Relaxed structures from a DFT study of the reaction O-H* + O-Zr(NMe2)3* → (O)2Zr(NMe2)2* + HNMe2 (later ligand exchange; following O-H* + Zr(NMe2)4 → O-Zr(NMe2)3* + HNMe2; the grafted Zr is bonded to two O of the surface) on hydroxylated monoclinic HfO2(-111), with 2.3 terminal OH and 2.3 bridging OH per nm²

They can include metastable forms and reference structures, such as a clean host or a free molecule. Learned potentials proposed many of the starting structures, and made any amorphous part.

A slab (C4H22Hf36N2O78Zr), relaxed in r2SCAN+rVV10 with the first 45 atoms held:
143
Lattice="11.8704 0 0 -4.9449 11.0328 0 0 0 27.5" pbc="T T F"
H 5.751 0.775 6.004
H 0.148 4.439 6
H 6.411 8.122 6.001
O 6.536 0.742 6.556
O 0.933 4.409 6.553
O 7.196 8.091 6.554
H 7.313 2.317 6.789
H 1.708 5.995 6.787
H -3.897 9.674 6.787
O 7.827 3.063 7.194
O 2.221 6.74 7.193
O -3.384 10.418 7.194
O 10.59 0.437 7.717
O 4.985 4.115 7.717
O -0.62 7.793 7.717
O 4.18 0.523 7.891
O -1.425 4.201 7.891
O 4.84 7.878 7.891
O 1.743 1.992 8.309
Hf 9.5 2.307 8.263
O 8.008 5.67 8.308
Hf 3.895 5.984 8.263
O 2.403 9.348 8.307
Hf -1.71 9.662 8.263
Hf 6.26 0.164 8.485
O 8.253 0.694 8.528
Hf 3.756 2.563 8.468
Hf 0.655 3.841 8.484
O 2.648 4.372 8.528
Hf -1.849 6.241 8.467
Hf 6.92 7.519 8.484
O -2.957 8.05 8.527
Hf 4.416 9.918 8.467
Hf 0.508 0.409 8.787
Hf 6.774 4.087 8.787
Hf 1.168 7.764 8.787
O 5.817 2.116 9.188
O 0.213 5.793 9.187
O 6.478 9.47 9.187
O -0.556 2.245 9.378
O 5.71 5.923 9.378
O 0.104 9.6 9.378
O 8.502 3.201 9.728
O 2.897 6.879 9.728
O -2.708 10.556 9.728
O 3.695 2.764 10.432
O -1.907 6.461 10.441
O 4.369 10.127 10.434
O 6.617 0.149 10.786
O 1.002 3.833 10.79
O 7.286 7.513 10.799
O 0.205 0.294 10.94
O 6.464 3.973 10.934
O 0.869 7.654 10.946
Hf 5.49 1.978 11.294
Hf -0.138 5.675 11.328
Hf 6.164 9.326 11.297
Hf -0.266 2.28 11.54
Hf 5.997 5.965 11.519
Hf 0.398 9.631 11.544
O 4.222 0.415 11.611
O -1.385 4.083 11.606
O 4.88 7.771 11.593
O 9.63 1.677 11.683
Hf 8.516 3.489 11.741
O 4.012 5.358 11.669
O -1.575 9.04 11.699
Hf 2.908 7.168 11.757
Hf -2.699 10.851 11.751
Hf 8.367 0.11 11.983
Hf 2.745 3.799 11.976
Hf -2.813 7.461 12.041
O 1.751 1.803 12.346
O 8.021 5.47 12.329
O 2.452 9.145 12.353
O 7.242 1.952 12.503
O 1.619 5.627 12.533
O -3.961 9.302 12.531
O 4.53 2.999 12.838
O -1.075 6.638 12.897
O 5.218 10.353 12.85
O 5.96 6.231 13.547
O -0.289 2.548 13.591
O 0.432 9.932 13.556
O 8.823 3.539 13.919
O 3.211 7.198 13.933
O -2.421 10.93 13.911
O 2.398 3.658 14.077
O 3.101 11.014 14.088
O -3.187 7.322 14.161
Hf 7.668 5.329 14.441
Hf 1.473 1.69 14.511
Hf 2.149 9.038 14.509
O 5.605 1.403 14.723
Hf 7.592 1.926 14.791
Hf 4.48 3.211 14.797
Hf 1.971 5.603 14.798
O 6.26 8.749 14.755
Hf -3.615 9.312 14.807
Hf 5.158 10.551 14.813
O -0.082 5.083 14.891
O 0.238 0.1 15.022
O 6.488 3.743 14.957
Hf -1.103 6.94 15
O 0.919 7.458 15.003
Hf -0.588 10.85 14.997
Hf -1.267 3.432 15.055
Hf 5.038 7.125 15.061
O -1.508 8.985 15.257
O 9.659 1.564 15.431
O 4.051 5.232 15.387
O 3.267 1.678 15.575
O 3.93 9.016 15.591
O 9.279 5.344 15.744
O 0.418 2.69 16.116
O 6.684 6.305 16.052
O 1.077 10.086 16.086
H 0.946 3.438 16.505
H 1.585 10.833 16.493
O 7.296 1.383 16.735
O 1.796 4.946 16.723
O -3.73 8.722 16.749
H 2.646 4.86 17.164
Zr 8.314 6.882 17.213
H 8.103 1.31 17.252
N -1.287 6.982 17.289
H -1.257 4.876 17.629
H -1.211 9.066 17.593
C -0.809 8.157 18.03
H 0.286 8.22 18.009
H 0.22 5.709 18.089
C -0.868 5.799 18.067
H 7.797 4.495 18.453
H -1.242 5.859 19.099
N 7.825 6.488 19.146
H -1.123 8.106 19.083
C 7.644 5.07 19.38
H 6.627 4.835 19.724
H 8.354 4.677 20.122
H 7.733 8.358 20.072
C 7.592 7.303 20.314
H 6.571 7.176 20.701
H 8.284 7.045 21.128

A slab (C4H22Hf36N2O78Zr), relaxed in r2SCAN+rVV10 with the first 45 atoms held:
143
Lattice="11.8704 0 0 -4.9449 11.0328 0 0 0 27.5" pbc="T T F"
H 5.751 0.775 6.004
H 0.148 4.439 6
H 6.411 8.122 6.001
O 6.536 0.742 6.556
O 0.933 4.409 6.553
O 7.196 8.091 6.554
H 7.313 2.317 6.789
H 1.708 5.995 6.787
H -3.897 9.674 6.787
O 7.827 3.063 7.194
O 2.221 6.74 7.193
O -3.384 10.418 7.194
O 10.59 0.437 7.717
O 4.985 4.115 7.717
O -0.62 7.793 7.717
O 4.18 0.523 7.891
O -1.425 4.201 7.891
O 4.84 7.878 7.891
O 1.743 1.992 8.309
Hf 9.5 2.307 8.263
O 8.008 5.67 8.308
Hf 3.895 5.984 8.263
O 2.403 9.348 8.307
Hf -1.71 9.662 8.263
Hf 6.26 0.164 8.485
O 8.253 0.694 8.528
Hf 3.756 2.563 8.468
Hf 0.655 3.841 8.484
O 2.648 4.372 8.528
Hf -1.849 6.241 8.467
Hf 6.92 7.519 8.484
O -2.957 8.05 8.527
Hf 4.416 9.918 8.467
Hf 0.508 0.409 8.787
Hf 6.774 4.087 8.787
Hf 1.168 7.764 8.787
O 5.817 2.116 9.188
O 0.213 5.793 9.187
O 6.478 9.47 9.187
O -0.556 2.245 9.378
O 5.71 5.923 9.378
O 0.104 9.6 9.378
O 8.502 3.201 9.728
O 2.897 6.879 9.728
O -2.708 10.556 9.728
O 3.696 2.764 10.43
O -1.906 6.465 10.441
O 4.369 10.135 10.436
O 6.62 0.149 10.786
O 1.002 3.832 10.789
O 7.287 7.515 10.799
O 0.204 0.295 10.941
O 6.464 3.973 10.935
O 0.87 7.655 10.946
Hf 5.494 1.975 11.291
Hf -0.14 5.675 11.329
Hf 6.162 9.329 11.299
Hf -0.267 2.281 11.541
Hf 5.998 5.967 11.518
Hf 0.4 9.632 11.543
O 4.224 0.413 11.606
O -1.388 4.083 11.599
O 4.879 7.771 11.585
O 9.629 1.678 11.69
Hf 8.514 3.489 11.743
O 4.015 5.354 11.673
O -1.573 9.041 11.701
Hf 2.909 7.165 11.755
Hf -2.698 10.851 11.75
Hf 8.365 0.113 11.993
Hf 2.743 3.796 11.972
Hf -2.813 7.463 12.04
O 1.753 1.801 12.344
O 8.023 5.473 12.326
O 2.454 9.143 12.353
O 7.239 1.952 12.508
O 1.619 5.627 12.531
O -3.961 9.306 12.532
O 4.526 2.982 12.835
O -1.073 6.637 12.896
O 5.209 10.346 12.856
O 5.966 6.245 13.544
O -0.274 2.57 13.587
O 0.44 9.942 13.558
O 8.827 3.553 13.923
O 3.215 7.195 13.929
O -2.411 10.932 13.91
O 2.402 3.66 14.072
O 3.086 11.011 14.107
O -3.18 7.329 14.158
Hf 7.671 5.337 14.439
Hf 1.474 1.692 14.509
Hf 2.162 9.029 14.499
O 5.614 1.409 14.785
Hf 7.616 1.94 14.809
Hf 4.479 3.217 14.785
Hf 1.971 5.604 14.796
O 6.268 8.747 14.765
Hf -3.612 9.313 14.813
Hf 5.158 10.552 14.82
O 6.48 3.755 14.921
O -0.079 5.085 14.894
O 0.246 0.1 15.015
Hf -1.1 6.94 15.002
O 0.922 7.459 14.996
Hf -0.588 10.852 14.991
Hf -1.263 3.429 15.059
Hf 5.044 7.126 15.065
O -1.498 8.991 15.266
O 9.683 1.545 15.365
O 4.054 5.231 15.387
O 3.265 1.682 15.576
O 3.93 9.006 15.591
O 9.284 5.355 15.744
O 0.423 2.688 16.117
O 6.687 6.302 16.054
O 1.088 10.07 16.1
H 0.95 3.435 16.507
H 1.637 10.749 16.532
O 1.801 4.946 16.721
O 7.449 1.663 16.801
O -3.723 8.714 16.752
H 6.633 1.901 17.247
H 2.654 4.866 17.157
Zr 8.323 6.874 17.217
N -1.278 6.982 17.292
H -1.254 4.876 17.632
H -1.198 9.065 17.598
C -0.799 8.155 18.036
H 0.296 8.213 18.018
H 0.227 5.704 18.089
C -0.861 5.797 18.069
H 7.938 4.468 18.465
H -1.232 5.858 19.101
N 7.834 6.465 19.146
H -1.118 8.103 19.087
C 7.721 5.04 19.381
H 6.707 4.755 19.697
H 8.426 4.688 20.147
H 7.618 8.33 20.063
C 7.531 7.269 20.306
H 6.511 7.087 20.671
H 8.22 7.053 21.135

A slab (C4H22Hf36N2O78Zr), relaxed in r2SCAN+rVV10 with the first 45 atoms held:
143
Lattice="11.8704 0 0 -4.9449 11.0328 0 0 0 27.5" pbc="T T F"
H 5.751 0.775 6.004
H 0.148 4.439 6
H 6.411 8.122 6.001
O 6.536 0.742 6.556
O 0.933 4.409 6.553
O 7.196 8.091 6.554
H 7.313 2.317 6.789
H 1.708 5.995 6.787
H -3.897 9.674 6.787
O 7.827 3.063 7.194
O 2.221 6.74 7.193
O -3.384 10.418 7.194
O 10.59 0.437 7.717
O 4.985 4.115 7.717
O -0.62 7.793 7.717
O 4.18 0.523 7.891
O -1.425 4.201 7.891
O 4.84 7.878 7.891
O 1.743 1.992 8.309
Hf 9.5 2.307 8.263
O 8.008 5.67 8.308
Hf 3.895 5.984 8.263
O 2.403 9.348 8.307
Hf -1.71 9.662 8.263
Hf 6.26 0.164 8.485
O 8.253 0.694 8.528
Hf 3.756 2.563 8.468
Hf 0.655 3.841 8.484
O 2.648 4.372 8.528
Hf -1.849 6.241 8.467
Hf 6.92 7.519 8.484
O -2.957 8.05 8.527
Hf 4.416 9.918 8.467
Hf 0.508 0.409 8.787
Hf 6.774 4.087 8.787
Hf 1.168 7.764 8.787
O 5.817 2.116 9.188
O 0.213 5.793 9.187
O 6.478 9.47 9.187
O -0.556 2.245 9.378
O 5.71 5.923 9.378
O 0.104 9.6 9.378
O 8.502 3.201 9.728
O 2.897 6.879 9.728
O -2.708 10.556 9.728
O 3.702 2.742 10.44
O -1.899 6.484 10.432
O 4.361 10.135 10.431
O 6.613 0.158 10.82
O 1.011 3.829 10.793
O 7.287 7.516 10.785
O 0.199 0.304 10.947
O 6.466 3.966 10.945
O 0.861 7.667 10.946
Hf 5.496 1.98 11.301
Hf -0.131 5.675 11.316
Hf 6.162 9.324 11.278
O -1.395 4.093 11.538
Hf 6.006 5.967 11.529
Hf -0.28 2.298 11.578
O 4.883 7.755 11.565
Hf 0.384 9.647 11.615
O 4.231 0.411 11.66
O 9.616 1.675 11.686
Hf 8.521 3.511 11.731
O 4.031 5.327 11.668
Hf 2.914 7.126 11.716
O -1.566 9.061 11.742
Hf -2.71 10.868 11.763
Hf 8.374 0.121 11.995
Hf 2.741 3.785 11.98
Hf -2.818 7.477 12.016
O 8.032 5.495 12.305
O 2.457 9.115 12.304
O 1.745 1.81 12.355
O 1.624 5.632 12.504
O -3.972 9.321 12.498
O 7.24 1.956 12.567
O 5.174 10.282 12.841
O 4.545 2.93 12.876
O -1.064 6.644 12.878
O -0.304 2.626 13.601
O 5.987 6.26 13.558
O 0.504 9.963 13.714
O 8.857 3.576 13.821
O 3.251 7.163 13.863
O -2.438 10.942 13.951
O 2.426 3.708 14.05
O -3.214 7.348 14.097
O 3.04 10.967 14.11
Hf 2.232 8.954 14.345
Hf 7.766 5.387 14.43
Hf 1.387 1.733 14.501
Hf 7.684 2.022 14.738
Hf 4.512 3.272 14.816
O 6.505 3.824 14.832
Hf 1.949 5.58 14.817
O 6.27 8.711 14.835
Hf -3.627 9.315 14.786
Hf 5.146 10.51 14.792
O 0.205 0.098 14.932
O -0.015 5.056 14.875
Hf -1.096 6.88 14.949
Hf 5.012 7.117 15.05
O 0.975 7.485 15.001
O 5.746 1.441 15.139
O 9.697 1.434 15.144
Hf -0.671 11.004 15.111
Hf -1.388 3.463 15.192
O -1.524 8.927 15.233
O 4.075 5.248 15.438
O 3.232 1.792 15.49
O -2.386 5.367 15.524
O 3.879 8.953 15.586
O 0.358 2.673 16.142
O 6.7 6.333 16.122
O 8.596 3.026 16.442
H 0.899 3.404 16.541
H 7.217 7.044 16.536
O 1.791 4.889 16.736
O -3.623 9.035 16.776
H 8.144 3.77 16.854
O -0.605 10.572 17.01
H 2.634 4.793 17.188
N -0.897 7.082 17.305
H 0.819 8.35 17.361
Zr -1.811 9.077 17.527
H 1.125 6.677 17.827
H -2.468 5.789 17.879
C 0.401 7.492 17.892
H -0.849 5.075 18.002
C -1.431 5.999 18.139
H 0.281 7.762 18.952
H -1.382 6.264 19.202
H 7.923 8.176 19.529
N -2.093 9.158 19.57
H -0.312 10.2 19.96
C -3.25 8.613 20.249
C -1.162 9.769 20.496
H -3.793 9.388 20.808
H -2.97 7.828 20.968
H -1.637 10.579 21.068
H -0.772 9.043 21.225

A slab (C4H22Hf36N2O78Zr), relaxed in r2SCAN+rVV10 with the first 45 atoms held:
143
Lattice="11.8704 0 0 -4.9449 11.0328 0 0 0 27.5" pbc="T T F"
H 5.751 0.775 6.004
H 0.148 4.439 6
H 6.411 8.122 6.001
O 6.536 0.742 6.556
O 0.933 4.409 6.553
O 7.196 8.091 6.554
H 7.313 2.317 6.789
H 1.708 5.995 6.787
H -3.897 9.674 6.787
O 7.827 3.063 7.194
O 2.221 6.74 7.193
O -3.384 10.418 7.194
O 10.59 0.437 7.717
O 4.985 4.115 7.717
O -0.62 7.793 7.717
O 4.18 0.523 7.891
O -1.425 4.201 7.891
O 4.84 7.878 7.891
O 1.743 1.992 8.309
Hf 9.5 2.307 8.263
O 8.008 5.67 8.308
Hf 3.895 5.984 8.263
O 2.403 9.348 8.307
Hf -1.71 9.662 8.263
Hf 6.26 0.164 8.485
O 8.253 0.694 8.528
Hf 3.756 2.563 8.468
Hf 0.655 3.841 8.484
O 2.648 4.372 8.528
Hf -1.849 6.241 8.467
Hf 6.92 7.519 8.484
O -2.957 8.05 8.527
Hf 4.416 9.918 8.467
Hf 0.508 0.409 8.787
Hf 6.774 4.087 8.787
Hf 1.168 7.764 8.787
O 5.817 2.116 9.188
O 0.213 5.793 9.187
O 6.478 9.47 9.187
O -0.556 2.245 9.378
O 5.71 5.923 9.378
O 0.104 9.6 9.378
O 8.502 3.201 9.728
O 2.897 6.879 9.728
O -2.708 10.556 9.728
O 3.711 2.797 10.435
O -1.905 6.458 10.431
O 4.379 10.135 10.439
O 6.629 0.164 10.805
O 1.009 3.833 10.798
O 7.292 7.536 10.802
O 6.459 3.971 10.945
O 0.86 7.66 10.947
O 0.21 0.294 10.959
Hf 5.497 1.987 11.293
Hf -0.123 5.667 11.326
Hf 6.157 9.325 11.272
O 4.22 0.423 11.526
Hf 5.997 5.978 11.527
O 4.868 7.767 11.547
Hf -0.283 2.294 11.588
O -1.396 4.082 11.557
Hf 0.387 9.645 11.581
O 9.62 1.652 11.697
Hf 8.518 3.488 11.734
O 4.038 5.352 11.735
O -1.592 9.059 11.717
Hf -2.673 10.904 11.738
Hf 2.896 7.168 11.76
Hf 8.36 0.093 12.005
Hf 2.741 3.801 11.989
Hf -2.776 7.439 12.005
O 1.751 1.835 12.345
O 8.017 5.477 12.311
O 2.435 9.147 12.328
O 1.617 5.634 12.52
O 7.226 1.944 12.555
O -3.958 9.321 12.559
O 4.505 2.891 12.881
O -1.064 6.64 12.874
O 5.221 10.234 12.886
O -0.3 2.579 13.618
O 6.018 6.4 13.551
O 0.394 10.001 13.586
O 8.859 3.524 13.819
O 3.153 7.192 13.94
O -2.346 10.997 13.884
O 2.42 3.711 14.089
O -3.188 7.324 14.126
O 3.065 11.005 14.093
Hf 7.736 5.354 14.417
Hf 1.446 1.749 14.501
Hf 2.128 9.093 14.483
Hf -3.539 9.355 14.579
Hf 7.674 1.994 14.737
O 6.474 3.824 14.722
Hf 4.491 3.267 14.818
Hf 1.919 5.612 14.846
Hf 5.217 10.504 14.83
O -0.061 5.045 14.855
O 0.315 0.082 14.982
Hf -1.21 6.794 15.037
Hf 5.001 7.136 15.062
O 9.732 1.397 15.206
O 5.721 1.505 15.163
Hf -1.394 3.414 15.2
O 0.893 7.499 15.208
O 6.453 8.736 15.172
Hf -0.587 10.954 15.197
O -1.633 9.013 15.339
O 4.077 5.278 15.424
O 9.408 5.261 15.547
O 3.972 8.974 15.529
O 3.252 1.757 15.561
O 1.137 9.968 16.024
O 0.384 2.676 16.149
O 6.635 6.198 16.128
O 8.517 2.964 16.447
H 0.897 3.418 16.557
H 7.187 6.794 16.644
H 8.086 3.73 16.841
O 1.765 4.977 16.765
O -1.047 7.074 17.039
Zr 0.133 8.575 17.185
H 2.588 4.936 17.258
H -2.908 9.716 17.382
N -0.97 10.555 17.443
H 2.065 0.447 17.648
H 5.728 0.598 17.92
C -2.369 10.533 17.872
H 4.224 1.515 18.133
C 4.689 0.526 18.245
H 2.527 9.999 18.435
N 1.412 8.244 18.744
H 3.467 8.631 19.044
H -2.452 10.362 18.953
C 2.493 9.14 19.107
H 0.614 6.367 19.236
H 4.674 0.27 19.313
H 2.359 6.514 19.5
C 1.399 7.048 19.566
H 2.386 9.511 20.136
H 1.235 7.291 20.626

A slab (C4H22Hf36N2O78Zr), relaxed in r2SCAN+rVV10 with the first 45 atoms held:
143
Lattice="11.8704 0 0 -4.9449 11.0328 0 0 0 27.5" pbc="T T F"
H 5.751 0.775 6.004
H 0.148 4.439 6
H 6.411 8.122 6.001
O 6.536 0.742 6.556
O 0.933 4.409 6.553
O 7.196 8.091 6.554
H 7.313 2.317 6.789
H 1.708 5.995 6.787
H -3.897 9.674 6.787
O 7.827 3.063 7.194
O 2.221 6.74 7.193
O -3.384 10.418 7.194
O 10.59 0.437 7.717
O 4.985 4.115 7.717
O -0.62 7.793 7.717
O 4.18 0.523 7.891
O -1.425 4.201 7.891
O 4.84 7.878 7.891
O 1.743 1.992 8.309
Hf 9.5 2.307 8.263
O 8.008 5.67 8.308
Hf 3.895 5.984 8.263
O 2.403 9.348 8.307
Hf -1.71 9.662 8.263
Hf 6.26 0.164 8.485
O 8.253 0.694 8.528
Hf 3.756 2.563 8.468
Hf 0.655 3.841 8.484
O 2.648 4.372 8.528
Hf -1.849 6.241 8.467
Hf 6.92 7.519 8.484
O -2.957 8.05 8.527
Hf 4.416 9.918 8.467
Hf 0.508 0.409 8.787
Hf 6.774 4.087 8.787
Hf 1.168 7.764 8.787
O 5.817 2.116 9.188
O 0.213 5.793 9.187
O 6.478 9.47 9.187
O -0.556 2.245 9.378
O 5.71 5.923 9.378
O 0.104 9.6 9.378
O 8.502 3.201 9.728
O 2.897 6.879 9.728
O -2.708 10.556 9.728
O 3.694 2.745 10.431
O -1.902 6.453 10.436
O 4.356 10.124 10.43
O 6.603 0.142 10.791
O 1.01 3.817 10.782
O 7.282 7.514 10.79
O 0.206 0.294 10.936
O 6.472 3.978 10.939
O 0.866 7.659 10.945
Hf 5.497 1.972 11.287
Hf -0.108 5.651 11.285
Hf 6.146 9.333 11.29
Hf -0.276 2.269 11.535
Hf 6.006 5.958 11.54
O 4.227 0.408 11.65
O -1.379 4.09 11.601
O 4.883 7.771 11.591
Hf 0.387 9.629 11.598
O 9.621 1.684 11.673
O 4.02 5.359 11.668
O -1.587 9.026 11.695
Hf 8.508 3.517 11.766
Hf 2.911 7.179 11.756
Hf -2.686 10.834 11.751
Hf 8.357 0.124 11.973
Hf 2.76 3.801 11.962
Hf -2.851 7.452 12.004
O 1.781 1.766 12.358
O 8.037 5.493 12.361
O 2.421 9.155 12.366
O 7.229 1.949 12.503
O 1.63 5.632 12.496
O -3.978 9.313 12.515
O 4.561 3.013 12.822
O -1.048 6.65 12.847
O 5.193 10.358 12.834
O -0.273 2.538 13.559
O 5.972 6.237 13.552
O 0.35 9.862 13.647
O 8.819 3.487 13.905
O 3.197 7.198 13.923
O 2.42 3.671 14.038
O -2.384 10.841 14.011
O -3.128 7.374 14.127
O 3.083 11.018 14.078
Hf 1.471 1.691 14.48
Hf 2.128 9.013 14.51
Hf 7.668 5.423 14.607
O 0.017 5.025 14.742
O 6.239 8.782 14.714
O 5.61 1.405 14.766
Hf 7.613 1.939 14.779
Hf 4.506 3.256 14.77
Hf 2.015 5.6 14.775
Hf -1.07 6.773 14.81
Hf -3.71 9.307 14.771
Hf 5.113 10.571 14.797
O 0.204 0.126 14.938
Hf -1.274 3.435 15.022
O 6.516 3.75 14.985
Hf 5.075 7.115 15.097
O 0.914 7.412 15.055
Hf -0.569 10.939 15.159
O 9.666 1.563 15.427
O 4.041 5.225 15.401
O 3.274 1.754 15.513
O -1.447 8.838 15.508
O -2.327 5.282 15.559
O 3.922 9.029 15.593
O 6.65 6.356 16.018
O 0.429 2.689 16.093
O 1.154 10.063 16.109
H 0.947 3.453 16.465
H 1.693 10.808 16.486
O 7.351 1.353 16.731
O 1.733 4.969 16.723
O -3.738 9.128 16.806
H 8.182 1.311 17.212
H 2.567 4.886 17.195
Zr -1.963 8.889 17.422
H 1.713 0.52 17.45
N -1.211 10.875 17.671
H 2.865 1.773 17.897
C 2.603 0.723 18.046
H 0.847 6.608 18.02
H -1.038 5.004 18.091
N -1.212 7.105 18.104
H 0.519 8.331 18.088
H 5.282 1.211 18.192
H 9.174 5.631 18.179
H 0.754 10.549 18.403
C 4.888 0.234 18.494
C -1.673 5.795 18.515
C 0.182 7.353 18.472
H 2.347 0.588 19.107
H 4.592 0.301 19.549
H -1.631 5.694 19.608
H 0.324 7.348 19.562
